rev-vdW-DF2 predicts that an ordered monolayer of the carboxylic acid C7HF5O2 (R-COOH → RCOO* + ½ H2, R = pentafluorophenyl) on bare (110)-oriented RuAl surface (surface density 3.19 molecules per nm², 2 in each cell) (remark: not checked against measurements; r2SCAN+rVV10's magnetism here may be an artefact) has a reaction energy per molecule (from the uncoated surface and the gas, negative if favourable) of -1.76 eV, a reaction energy per area (from the uncoated surface and the gas, negative if favourable) of -5.6 eV/nm² and a work function of the uncoated surface of 4.94 eV.

BEEF-vdW on rev-vdW-DF2 geometries predicts that an ordered monolayer of the carboxylic acid C8H8O2 (R-COOH → RCOO* + ½ H2, R = benzyl) on pristine Co(0001) (surface density 4.76 molecules per nm², 2 in each cell) (remark: not checked against measurements) has a reaction energy per molecule (from the uncoated surface and the gas, negative if favourable) of -0.85 eV and a work function of the uncoated surface of 5.14 eV.

optB88-vdW on rev-vdW-DF2 geometries gives an ordered monolayer of the thiol C7H8S (R-SH → RS* + ½ H2, R = benzyl) on pristine Ag(111) (surface density 4.63 molecules per nm², 2 in each cell) (remark: not checked against measurements; without the metal adatoms that real thiolates bind) a reaction energy per molecule (from the uncoated surface and the gas, negative if favourable) of -1.33 eV.

optB88-vdW on rev-vdW-DF2 geometries predicts that an ordered monolayer of the carboxylic acid C7H5F9O2 (R-COOH → RCOO* + H*, R = 1H,1H,2H,2H-perfluorohexyl, H* on a surface anion) on clean alpha-Al2O3 (0001) (surface density 2.56 molecules per nm², 1 in each cell) (remark: not checked against measurements; includes a rearrangement of the surface) has a reaction energy per molecule (from the uncoated surface and the gas, negative if favourable) of -3.07 eV.

r2SCAN+rVV10 on rev-vdW-DF2 geometries gives an ordered monolayer of the amine C18H39N (R-NH2 → RNH2*, R = octadecyl) on bare CoSi2(111), ending in a Si-Co-Si trilayer (5.47 molecules per nm², 2 per cell) (remark: not checked against measurements; not every molecule is bonded to the surface) a reaction energy per molecule (from the uncoated surface and the gas, negative if favourable) of -1.17 eV.

optB88-vdW on rev-vdW-DF2 geometries predicts that an ordered monolayer of the carboxylic acid C5H10O2 (R-COOH → RCOO* + ½ H2, R = butyl) on pristine Ir(111) (surface density 5.24 molecules per nm², 1 in each cell) (remark: not checked against measurements; a thicker slab probably binds a little more strongly) has a reaction energy per molecule (from the uncoated surface and the gas, negative if favourable) of -1.22 eV.

rev-vdW-DF2 gives an ordered monolayer of the phosphonic acid C6H7O3P (R-PO(OH)2 → RPO3* + H2, R = phenyl) on pristine Au(111) (surface density 3.43 molecules per nm², 1 in each cell) (remark: not checked against measurements; without the herringbone reconstruction) a reaction energy per molecule (from the uncoated surface and the gas, negative if favourable) of 0.89 eV, a reaction energy per area (from the uncoated surface and the gas, negative if favourable) of 3.1 eV/nm² and a work function of the uncoated surface of 5.47 eV.

optB88-vdW on rev-vdW-DF2 geometries gives an ordered monolayer of the carboxylic acid C7HF5O2 (R-COOH → RCOO* + H*, R = pentafluorophenyl, H* on a surface anion) on bare wurtzite ZnO(10-10) (2.98 molecules per nm², 1 per cell) (remark: not checked against measurements) a reaction energy per molecule (from the uncoated surface and the gas, negative if favourable) of -3.06 eV.

rev-vdW-DF2 predicts that an ordered monolayer of the carboxylic acid C5H10O2 (R-COOH → RCOO* + ½ H2, R = butyl) on pristine Rh(111) (surface density 4.02 molecules per nm², 1 in each cell) (remark: not checked against measurements) has a reaction energy per molecule (from the uncoated surface and the gas, negative if favourable) of -1.13 eV, a reaction energy per area (from the uncoated surface and the gas, negative if favourable) of -4.6 eV/nm² and a work function of the uncoated surface of 5.46 eV.

r2SCAN+rVV10 on rev-vdW-DF2 geometries predicts that an ordered monolayer of the phosphonic acid C12H27O3P (R-PO(OH)2 → RPO3H* + H*, R = dodecyl, H* on a surface anion) on clean hexagonal La2O3(0001) slab (surface density 3.74 molecules per nm², 2 in each cell) (remark: not checked against measurements; protons moved, so the layer isn't quite the equation's product; includes a rearrangement of the surface) has a reaction energy per molecule (from the uncoated surface and the gas, negative if favourable) of -4.79 eV.

r2SCAN+rVV10 on rev-vdW-DF2 geometries predicts that an ordered monolayer of the phosphonic acid C4H11O3P (R-PO(OH)2 → RPO3H* + ½ H2, R = butyl) on bare Nb(110) (3.72 molecules per nm², 2 per cell) (remark: not checked against measurements) has a reaction energy per molecule (from the uncoated surface and the gas, negative if favourable) of -3.59 eV and a work function of the uncoated surface of 4.68 eV.

BEEF-vdW on rev-vdW-DF2 geometries predicts that an ordered monolayer of the alcohol C8H18O (R-OH → RO* + H*, R = octyl, H* on a surface anion) on clean β-Ga2O3 (010) surface (surface density 4.37 molecules per nm², 3 in each cell) (remark: not checked against measurements; the uncoated surface has a lower, rebuilt form) has a reaction energy per molecule (from the uncoated surface and the gas, negative if favourable) of -1.94 eV.